crystal & space group & system & method & result \\
\hline
Sr3Al2SnGe & Imm2 & - & DFT (PBEsol) & elastic Debye temperature 282.5 K \\
La₃AuAg₃(100) & Imm2 & t_film = 9.3 Å & DFT (PBEsol) & work function 3.24 eV \\
CaAg2GaS4 & I-42m & (100) surface, 6.8 Å film & DFT (r2SCAN) & work function 6.52 eV \\
Sc₂Ni₃Zn & P6₃/mmc & titanium at the scandium position (Ti_Sc), 1 out of 12 & PET-OMAD-S (machine-learned potential) & substitution energy 0.55 eV \\
Y₂PdGe & P2₁/m & - & DFT (PBEsol) & elastic Debye temperature 297.9 K \\
LaPtAuGa₂ & P4/nmm & - & DFT (PBEsol) & volume 19.7 Å³ per atom \\
V₃Mo & Cmcm & - & DFT-LDA & density of states within about 0.2 eV of the Fermi level 1.347 states/eV per atom \\
ordered Ta₁.₅Nb₀.₅Se₁.₅S₁.₅ & Pm & - & DFT (PBEsol) & formation energy -0.98 eV per atom \\